First-principles data

crystal; space group; theory; result
GaAlTe3; #9; HLE17; mh* (harmonic average over directions) 0.469 mₑ
Sc12TiAl3; #123; rMS-RPBEl; near-Fermi-level density of states (DOS, window half-width ≈ 0.4 eV) 1.291 states/eV per atom